Computed values

With RPBE//r2SCAN+rVV10, we obtain for the etch step (*O)2SiF2 + HF(g) + H2O(g) → (*O)SiF3 + *OH + H2O(g) (HF breaking the Si-O back bond, with H2O as the proton's relay) on α-quartz SiO2(0001) slab terminated with 9.7 fluorine atoms per nm² (cell area 1.44 nm²) (remark: not checked against measurements; a state may be no true minimum) a reaction energy ΔEr (free reactants → free products) of 0.32 eV.

With r2SCAN, we obtain for an unsupported (112) film with a thickness of 1.09 nm, made of NbP (I41md) (thickness: 10 atomic layers, non-equivalent faces, top termination: Nb, top-side adsorbate: O (ordered, 3.4 atoms/nm²), T = 300 K, J ∥ [11-1]) (remark: not checked against measurements) a G_ball/W of 2.18 G₀/nm, a G_ballistic/A of 0.154 ×10¹⁵ S/m², a (G_bal/A)/(G_bal/A)_bulk of 4.36 and an electrical conductivity normalized to the bulk value for the same constant relaxation time of 2.32.

With LDA on r2SCAN+rVV10 geometries, we obtain for a shorted capacitor of wurtzite Al0.67Sc0.33N (0001) between Mo(110) electrodes (8 cation planes thick, ordered alloy with zigzag chains of the rarer cation, bcc Mo strained to fit the film, single domain, with 1/3 O added for each outermost cation at its top interface) (remark: not checked against measurements; an interface reacted) a polarisation-induced change in mean electron barrier Δφn (both interfaces, up state minus down state) of -0.27 eV and an areal energy difference ΔE/A (polarised up minus polarised down) of -0.61 J m-2.

With ωB97M-V//r2SCAN+rVV10, we obtain for O2 adsorbed on GaAs(100)-(2×2), ending in As-S pairs (coverage 0.78 per nm², reacted: split into 2 × O (on As and Ga), 1 O-O bond opened) (remark: not checked against measurements; other products may be lower) a reactive chemisorption energy, gas-phase reference (negative = exothermic) of -3.76 eV.

Calculations on a C atom (in C4H13N2OSn; bonded to 3 H and N; one of 4 alike) of the adsorbed product of the step O-Sn(NMe2)3* + H2O → O-Sn(NMe2)2(OH)* + HNMe2 (earlier: Sn(NMe2)4 binds at O-H and loses NMe2 as HNMe2) on hydroxyl-covered monoclinic HfO2(-111) with OH densities of 2.3 nm⁻² (terminal) and 2.3 nm⁻² (bridging) (surface coverage 0.76 nm⁻²) with HSE06 ΔSCF on r2SCAN+rVV10 geometries (remark: not checked against measurements; the product may have lower forms) yield a ΔEB(C 1s) vs. gas-phase Sn[N(CH3)2]4 (C bonded to 3 H and N) of -0.09 eV.

Calculations on the ligand transfer F* + HBr → Br* + HF, which hands Br to a top Sn atom (originally bonded to 5 O and 1 F) on fluorinated rutile SnO2(110) (9.3 F/nm²) (1.29 nm² supercell) with HSE06-D3(BJ)//r2SCAN+rVV10 (remark: r2SCAN+rVV10 missed its lab check on barriers; sensitive to the slab's thickness) yield an energy barrier from the adsorbed state of 0.94 eV, an apparent activation barrier relative to the separated reactants of 0.59 eV and a reverse barrier height referenced to the adsorbed products of 1.47 eV.

With optB86b-vdW on r2SCAN geometries, we obtain for a hafnium-on-gold substitution in Al2Au (Fm-3m) (remark: not checked against measurements) a heat of solution of hafnium (references: bulk Hf and bulk Au) of 3.62 eV.

Calculations on a regular O atom (as a self-trapping site) near the interface of amorphous Al2O3 on amorphous InGa3Zn2O8 (3.8 Å into the amorphous Al2O3 from interface 2, at a site bonded to 2 Al) with r2SCAN (remark: one site in one model; one charge is only metastable; the glass itself may hold the carrier; the same calculation in HSE06 missed its lab check) yield a thermodynamic charge-state transition energy (+1/0) measured from the valence band top of amorphous InGa3Zn2O8 of 0.11 eV.

With r2SCAN+rVV10 on r2SCAN geometries, we obtain for an additional lanthanum atom in the amorphous HfSiO4 matrix (+3 charge state, Fermi level at the middle of the gap, averaged over supercells using the most stable site in each) (remark: not checked against measurements; a learned potential made the glass; the glass settled further in some cells) an insertion energy relative to bulk La of -5.36 eV and a formation energy with μ_La set to the energy of an isolated La atom of -9.57 eV.

Calculations on a rhodium-on-gallium substitution in GaP (spin state with total moment 3 μB for defect charge -1 and 2 μB for defect charge -2) with HSE06 (remark: from an extrapolated curve; such barriers missed their lab check, and real ones can be far lower) yield a classical activation energy for electron capture at charge -1, from the CC diagram of 0.10 eV.

Calculations on O_i point defect near the interface of a-HfO2 on a-Al2O3 (distance to interface 2 = 4.4 Å, in a-HfO2, local coordination 1 Hf + 2 O at q = +2, 3 Hf at q = -2) with HISS (remark: one site in one model; not converged with the cell's size; the same calculation in HSE06 missed its lab check) yield a thermodynamic charge-state transition energy (0/-2) measured from the valence band top of amorphous HfO2 of 1.75 eV.

With r2SCAN+rVV10, we obtain for the band of the bend of CH bonded to two C and Ir (mixed with the C-C stretch of CH bonded to two C and Ir; the 3rd highest in wavenumber of 5 such; 2 modes per cell) at the reacting site before the step C5H5* + H* → CpH (earlier: CpH dissociates at a bond to H) on bare Ir(111) (1.0 nm² cell) (remark: not checked against measurements) an infrared band strength per cell for out-of-plane polarisation of 0.3 km/mol.

Calculations on interstitial Fe in a-SiCN:H with 39 at.% H (+1 charge state, Fermi level at the middle of the gap, averaged over supercells using the most stable site in each) with r2SCAN (remark: not checked against measurements; the glass is a bond-switching model; the glass settled further in some cells) yield an insertion energy relative to bulk Fe of 2.81 eV and a formation energy with μ_Fe set to the energy of an isolated Fe atom of -1.81 eV.

Calculations on a beryllium-on-zirconium substitution in ZrN (Fm-3m) (chemical-potential range limited by precipitation of the pure elements or by vacancies forming spontaneously, without other compounds as competing phases) with optB86b-vdW on r2SCAN geometries (remark: not checked against measurements) yield a Be impurity formation energy in the Zr-rich limit, referenced to bulk Be of 2.72 eV and a Be impurity formation energy in the N-rich limit, referenced to bulk Be of -0.10 eV.

Calculations on the reaction Si3H8* → SiH3SiH2* + SiH3* on Ru/Si-terminated CsCl-type RuSi(110) precovered with 2.1 tmm per nm² (0.97 nm² cell, tmm: trimethylenemethane) with harmonic transition-state theory on RPBE//rev-vdW-DF2 (remark: the barrier may be far too high, as the path may not begin at the reactant's lowest pose; the layer rearranges into a higher form than its reference, and a lower one may exist) yield a log10(sr) at 300 °C, with sr the reactive sticking coefficient without blocking by the layer of -7.2.

Calculations on a surface O atom (bonded to Ta, and to Al of the adsorbate; 0.2 Å below the adsorbate-free surface's top heavy atom) beside the adsorbed product of the step O-H* + O-AlMeCl* → (O)2AlCl* + CH4 (earlier: AlMe2Cl monomer binds at O-H and loses Me as CH4) on amorphous Ta2O5 with 4.7 OH per nm² (coverage 0.79 per nm²) with r2SCAN on r2SCAN+rVV10 geometries (remark: one small patch, and a learned potential made the glass; the surface is metastable, as it has a lower form; the product may have lower forms) yield an atoms-in-molecules (AIM) charge on O in the ground state of -1.31 e and a Bader charge of O with the core hole (hole charge included) of -0.77 e.

With r2SCAN on r2SCAN+rVV10 geometries, we obtain for Fe in place of Zn at the 180° domain wall on (21-30) in wurtzite ZnO (an IDB* with a kink every 2½ cells, whose step moves those kinks, charge +1, one defect per 89 Å² of wall) (remark: not checked against measurements; uncorrected for its images' field, which can attract the wall) an Eb to the domain wall (positive if attractive) of 0.078 eV and an absolute energy difference between the two domains of 0.001 eV.

With PBEsol, we obtain for Re randomly substituted for Ni in AlNi (Pm-3m) (11.8 defects per 100 lattice sites, i.e. 24% of the Ni sublattice) a N(EF) of 0.47 states/(eV atom).

With RPBE, we obtain for 6-atom zinc cluster on the (0001) surface of cobalt (lowest-energy geometry found, no chemical reaction with the support) (remark: the same calculation in r2SCAN+rVV10 missed its lab check; a larger cell may hold a lower, longer shape) an energy gain per atom on clustering of isolated adatoms (positive if clustering is favorable) of 0.11 eV, a detachment energy of one atom to an isolated adatom of 0.23 eV, an energy per metal atom referenced to the bulk phase of the metal of -0.29 eV, an Eb = (E_slab + n E_atom − E_cluster/slab)/n of 1.03 eV, a splitting energy into 4-atom + 2-atom adsorbed clusters of 0.37 eV and a splitting energy into 3-atom + 3-atom adsorbed clusters of 0.39 eV.

Calculations on In-P bond oxidation in an aqueous medium with H2O2 as the oxidizing agent (InP represented by an In(OH)2(H2O)-PH2 cluster) (reactants plus 3 explicit H2O, etchant conc. 1 M, multistep oxidative route) with LC-ωPBE-D3(BJ)/SMD//B3LYP-D4 (remark: this method missed its lab check; B3LYP-D4 and ωB97M-V disagree, so the saddle may be misplaced; the metal has fewer neighbors than in many solids, so may react far more easily than its film; the metal may hold too few waters; ωB97M-V's barriers on metals are below measured ones) yield a lg(k/s⁻¹) per bond from Eyring theory at 25 °C and c(etchant) = 1 mol/L of -12.0.

Calculations on a potassium-on-aluminum substitution in YAG (Al5Y3O12) (Ia-3d) (16a site, CN = 6 (O), d_avg = 1.92 Å) with DD-RSH-CAM yield a closest potassium–oxygen distance, charge state +3 of 2.34 angstrom, a Δr(K) from the lattice site, q = +3 of 0.65 angstrom, a closest potassium–oxygen distance, charge state +2 of 2.33 angstrom, a Δr(K) from the lattice site, q = +2 of 0.60 angstrom, a closest potassium–oxygen distance, charge state 0 of 2.34 angstrom and a Δr(K) from the lattice site, q = 0 of 0.13 angstrom.

Calculations on the reaction Zr-O + H2S → Zr-SH + H-O of one molecule with one Zr-O bond in ZrO2 with an amorphous structure (one bond chosen as representative, 2.04 Å long, coordination 6 O at the attacked Zr and 3 Zr at the leaving O, angles to the bond at that O 106° and 142°) with PBE0-D3(BJ) on r2SCAN+rVV10 geometries (remark: the same calculation in r2SCAN+rVV10 missed its lab check on reaction energies; a learned potential made the glass; other bonds change too; the search is unsure in glasses with a metal; the attacked bond doesn't fully break) yield an E(product) − E(empty glass) − E(free molecule) of 1.28 eV.

With HSE06 on r2SCAN geometries, we obtain for an O atom (bonded to 1 In and 2 Ga; 3.04 Å from the defect) at an O vacancy (charge +2; the missing O was bonded to 1 In and 2 Ga; nearest metals Ga at 2.1 Å, Ga at 2.4 Å, Ga at 2.8 Å, In at 3.2 Å and Ga at 3.4 Å) in amorphous In-Ga oxide (In:Ga = 1:2) (remark: such values missed their lab check; a learned potential made the glass; includes a lasting rearrangement of the glass) a C_Q (e²qQ/h) of ¹⁷O of 6.21 MHz.

With r2SCAN+rVV10, we obtain for the reaction Si-H* + PCl3 → Si-PCl2* + HCl (ligand exchange on a hydrogen-ended surface) on Si(100)-(2×1):H (one H per dimer atom) (cell area 1.18 nm²) a TS bond length of the new H-Cl bond of 2.01 angstrom, a TS bond length of the new P-Si bond of 2.58 angstrom, a saddle-point distance R(Si···H) of the bond broken in the reaction of 1.58 angstrom and a saddle-point distance R(P···Cl) of the bond broken in the reaction of 2.51 angstrom.